Calculated properties

Y4RuAl in C2/c was studied in r²SCAN, where its distance between the nearest yttrium and ruthenium atoms equals 2.77 Å and its distance between the nearest yttrium and aluminum atoms equals 3.13 Å.
PdVSe5 in Cmcm was studied in r2SCAN+rVV10, where its distance between the nearest palladium and selenium atoms equals 2.51 Å and its distance between the nearest vanadium and selenium atoms equals 2.51 Å.
Within r²SCAN, Ca2NpHfN4 in P2/m is found to have a distance between the nearest hafnium and nitrogen atoms of 2.23 Å, a distance between the nearest neptunium and nitrogen atoms of 2.34 Å and a distance between the nearest calcium and nitrogen atoms of 2.49 Å.
Within r²SCAN, Ca16Mg12Zn in Cm is found to have a nearest-neighbour spacing d(Mg–Mg) of 3.07 Å, a distance between the nearest magnesium and zinc atoms of 3.13 Å, a distance between the nearest calcium and zinc atoms of 3.22 Å, a distance between the nearest calcium and magnesium atoms of 3.38 Å and a nearest-neighbour spacing d(Ca–Ca) of 3.47 Å.
Within r2SCAN+rVV10, Na3MgIn3I8 in R-3m is found to have a distance between the nearest magnesium and iodine atoms of 2.97 Å, a distance between the nearest sodium and iodine atoms of 3.18 Å and a distance between the nearest indium and iodine atoms of 3.44 Å.
SrNpBr6 in C2/m was studied in r2SCAN+rVV10, where its distance between the nearest neptunium and bromine atoms equals 2.75 Å and its distance between the nearest strontium and bromine atoms equals 3.02 Å.
Zr4VRu5 in P4/mmm was studied in r²SCAN, where its distance between the nearest vanadium and ruthenium atoms equals 2.68 Å and its distance between the nearest zirconium and ruthenium atoms equals 2.80 Å.
Ag3SnTe3 in R-3 was studied in r2SCAN+rVV10, where its distance between the nearest silver and tellurium atoms equals 2.81 Å and its distance between the nearest tin and tellurium atoms equals 3.06 Å.